{"compound": "Hf6Ga2B", "space_group": "P-62m", "method": "DFT (r2SCAN)", "permittivity at 633 nm (ε1)": 3.4, "permittivity at 633 nm (ε2)": 26}
{"compound": "Ca2Ir5InSi2", "space_group": "P4/mbm", "method": "DFT (r2SCAN)", "permittivity at 633 nm (ε1)": -1.9, "permittivity at 633 nm (ε2)": 18}
{"compound": "Sr3Mn2O5Cl2", "space_group": "I4/mmm", "method": "r2SCAN+U", "permittivity at 633 nm (ε1)": 0.77, "permittivity at 633 nm (ε2)": 3.0}
{"compound": "BaPdSnSb", "space_group": "Cmcm", "method": "r2SCAN+rVV10", "permittivity at 633 nm (ε1)": -3.1, "permittivity at 633 nm (ε2)": 17}
{"compound": "Zr4RhCu", "space_group": "I422", "method": "DFT (r2SCAN)", "permittivity at 633 nm (ε1)": -6.7, "permittivity at 633 nm (ε2)": 23}
{"compound": "Mg5In3", "space_group": "Cmmm", "method": "DFT (r2SCAN)", "permittivity at 633 nm (ε1)": -35, "permittivity at 633 nm (ε2)": 24}
{"compound": "HfPdCu4", "space_group": "F-43m", "method": "DFT (r2SCAN)", "permittivity at 633 nm (ε1)": 15, "permittivity at 633 nm (ε2)": 24}
{"compound": "LaMgZn2", "space_group": "Fm-3m", "method": "DFT (r2SCAN)", "permittivity at 633 nm (ε1)": -12, "permittivity at 633 nm (ε2)": 22}
{"compound": "YCu2In", "space_group": "Pmma", "method": "DFT (r2SCAN)", "permittivity at 633 nm (ε1)": -3.4, "permittivity at 633 nm (ε2)": 18}
{"compound": "Nb7Ga3", "space_group": "C2/m", "method": "DFT (r2SCAN)", "permittivity at 633 nm (ε1)": 0.09, "permittivity at 633 nm (ε2)": 29}
{"compound": "Co2RhSi2", "space_group": "P4/mbm", "method": "DFT (r2SCAN)", "permittivity at 633 nm (ε1)": 2.5, "permittivity at 633 nm (ε2)": 11}
{"compound": "Ni5Rh4", "space_group": "I4/mmm", "method": "DFT (r2SCAN)", "permittivity at 633 nm (ε1)": -17, "permittivity at 633 nm (ε2)": 30}